First-principles data

When Cr$_4$CaS$_8$ [R$\bar{3}$m, No. 166] (in the ferromagnetic phase) is calculated with DFT (LDA), the formation enthalpy is -1.00 eV per atom.
When MnNaAs [P4/nmm, No. 129] (constrained to the NaMnP lattice) is calculated with DFT-PBE, the DOS near E$_F$ (about ±0.2 eV) is 0.570 states/eV per atom, the DOS spin polarization near E$_F$ is 13.83 % and the largest on-site spin moment is 1.745 Bohr magnetons. Experiment gives unstrained MnNaAs (PbFCl type, P4/nmm) an ordered moment of 4.01 μB (for Mn, extrapolated to 0 K).
We ran DFT-PBEsol on Y$_2$PCl$_3$ [P4/mmm, No. 123] (biaxially strained by +1.5% in the (100) plane, cell otherwise fixed) and found that its calculated bandgap energy is 0.00 eV.
When In2GaAlAs4 [P-4m2, no. 115] is calculated with DFT-PBE (remark: doubtful: the gap is so narrow that the bands may be crossed or inverted), the calculated lowest direct band-gap energy E$_{dir}$ is 0.048 eV.
We ran DFT-PBEsol on VNb$_4$C$_2$N$_3$ [P$\bar{6}$m2, No. 187] (under uniaxial strain of -2.25% in the [11$\bar{2}$0] direction, other dimensions fixed) and found that its DOS near E$_F$ (about ±0.2 eV) is 0.471 states/eV per atom, its E$_{strain}$ is 9.660 meV atom⁻¹ and its uniaxial stress (tension positive) is -13.12 GPa.
We ran HSE03 on CaTaSbO6 [F-43m] and found that its calculated bandgap energy is 4.60 eV.
We ran optB88-vdW on TiO2 [P6222] (+2% biaxial strain in the (10-10) plane, other dimensions held) (remark: doubtful) and found that its electron band mass is 1.20 m₀. As measured, unstrained TiO2 (anatase, I41/amd) has an electron mass of 1 m_e (smallest effective mass, slightly oxygen-deficient).
When BVSi$_2$ [R3m, No. 160] is calculated with WC, the DOS near E$_F$ (about ±0.2 eV) is 0.448 states/eV per atom and the average electron speed at the Fermi level is 4.636 10⁵ m/s.
When GeSi$_3$O$_8$ [C2, No. 5] is calculated with DFT-HSE06, the calculated lowest direct band-gap energy E$_{dir}$ is 6.739 eV.
We ran DFT-r2SCAN on Al$_2$YLaO$_6$ [P$\bar{3}$m1, No. 164] and found that its electron band mass is 0.41 m₀.
We ran PBE+D3(BJ) on Sn2S3Se [P3m1] and found that its calculated lowest direct band-gap energy E$_{dir}$ is 1.034 eV.
We ran DFT-PBEsol on Ba2SmPaO6 [Fm-3m] and found that its magnetic moment is 0.50 μB per atom.
We ran DFT-PBEsol on SnGeN2 [Ima2] (-2.25% biaxial strain in the (001) plane, other dimensions held) and found that its electron band mass is 0.25 m₀.
We ran DFT-PBEsol on double perovskite ScBa2TaO6 [Fm-3m] (P4/mmm order with 100% unlike pairs) and found that its energy relative to the ordered Pmm2 structure is -57.97 meV atom⁻¹.
When a sheet of GeSnS4 is calculated with DFT-HSE06, the calculated lowest direct band-gap energy E$_{dir}$ is 2.022 eV.
We ran DFT-PBE on a nanosheet of ZrSSe and found that its frequency of the lowest Γ-point optical mode (negative values denote imaginary frequencies) is 107.6 1/cm.